GGA-PBEsol run on Al4Ni3Ag in P4/mmm, tetragonal finished: near-Fermi-level density of states (DOS, window half-width ≈ 0.2 eV) = 0.326 states/eV per atom
GGA-PBEsol run on Ti4CN in I-4m2, tetragonal, +2% [100] uniaxial strain finished: volume = 13 Å³ per atom
GGA-PBE run on NiFe3B4 in Cm, monoclinic, under uniaxial strain of +1% in the [100] direction, other dimensions fixed finished: average distance from each atom to its closest neighbor = 1.967 Å, minimum first-shell coordination distance d_min of Ni = 2.117 Å, d_max from Ni to its first coordination shell = 2.244 Å
RPBE run on ZnCdSSe in R3m, rhombohedral finished: c33 = 88.29 GPa, c44 = 13.04 GPa